First-principles data

F at the S position (FS) in IrSSi (No. 14) was studied in r2SCAN with HSE06 band edges (remark: further charges may be stable), where its unpaired electron count at charge +1 equals 0.00 and its unpaired electron count at charge 0 equals 1.
melilite-type Na2O7V2Zn(001) surface (outermost layer 2 Na, subsurface 2 O) was studied in r²SCAN, where its unoccupied surface-state depth (Ec − Ess) equals 0.12 eV and its half the trace of the surface stress tensor (tensile positive) equals -0.6 N/m.
Mg at the Sm position in SmBO<sub>3</sub> (P-1) (most favourable growth environment for this defect, position 2i, (x, y, z) = (0.06, 0.35, 0.27)) was studied in r2SCAN with HSE06 band edges (remark: further charges may be stable), where its formation energy in the 0 charge state with the Fermi level at the valence band maximum equals 1.95 eV and its formation energy in the -1 charge state with the Fermi level at the valence band maximum equals 3.56 eV.
Within HSE, O at the As position (OAs) in As4Ga4SZn (No. 160) (on the 3a site, fractional coordinates 0, 0, 0.95) is found to have a donor level (1+/0) above Ev of 1.32 eV, a donor level (1+/0) below Ec of 0.11 eV, an acceptor level (0/1-) above Ev of 1.35 eV and an acceptor level (0/1-) below Ec of 0.07 eV.